First-principles data

According to PBEsol, KNaFeF4 (I4mm) (+2% uniaxial strain along [001]) has a net magnetic moment μ of 0.0 μB per atom.